First-principles data

Calculations on the reaction O-AlMeCl* + O3 → O-AlCl(OOOMe)* (oxidant's insertion; following O-H* + AlMe2Cl → O-AlMeCl* + CH4; the grafted Al is bonded to one O and one OH of the surface) on α-cristobalite SiO2(101) surface with a single-silanol density of 4.9 nm⁻² (cell cross-section 1.63 nm² parallel to the surface) with rev-vdW-DF2//r²SCAN+rVV10 (remark: not checked against measurements) yield an adsorption energy before reaction (negative if bound) of -0.24 eV and an energy of the product relative to the separated reactants of -3.20 eV.